DFT results

We ran r2SCAN+rVV10 on MgZnBe₂Te₄ in P2₁ and found that its E_f is -0.6 eV atom⁻¹.

We ran DFT (r2SCAN) on NiRh in I4₁/amd and found that its rigidity modulus is 103 GPa and its Young's modulus of elasticity is 266 GPa.